Simulation summary

We ran transition-state theory on ωB97M-V//r2SCAN+rVV10 with a CCSD(T) cluster correction on the reaction O-H* + GaMe3 → O-GaMe2* + CH4 (first ligand exchange) on OH/H-terminated Ge(100)-(2×1), one of each per dimer, with all OH groups on the same side of the dimer row (surface supercell of 1.28 nm²) (remark: r2SCAN+rVV10 missed its lab check on barriers) and found that its lg(r/s⁻¹) per free surface site, gas → TS, 1 Torr, 200 °C is -1.2, its lg(r/s⁻¹) per free surface site, gas → TS, 1 Torr, 300 °C is -1.0, its lg(r/s⁻¹) per free surface site, gas → TS, 1 Torr, 400 °C is -0.8, its log10 k_ads→TS (k in s⁻¹) at 100 °C is -2.3, its log10 k_ads→TS (k in s⁻¹) at 200 °C is 0.9 and its log10 k_ads→TS (k in s⁻¹) at 300 °C is 3.0.
When the etch step (*Ge)(*Si)(*SiCl)GeCl + Cl2(g) → (*Si)(*SiCl)GeCl2 + *GeCl (Cl2 breaking the Ge-Ge back bond) on Si0.5Ge0.5(100)(2×1) with two Cl per dimer (one on each atom) (at the Ge that starts bonded to Cl at 2.16, Si at 2.40, Si at 2.47 and Ge at 2.44 Å, whose 2.44 Å bond breaks, 1.22 nm² cell) is calculated with transition-state theory on RPBE//r2SCAN+rVV10 (remark: r2SCAN+rVV10 missed its lab check on barriers; a lower path may exist; one random arrangement of the alloy), the common logarithm of the rate in s⁻¹ per empty site for crossing the barrier from the gas at 1 Torr and 25 °C is -32.8, the common logarithm of the rate in s⁻¹ per empty site for crossing the barrier from the gas at 1 Torr and 250 °C is -17.9 and the common logarithm of the rate in s⁻¹ per empty site for crossing the barrier from the gas at 1 Torr and 600 °C is -9.8.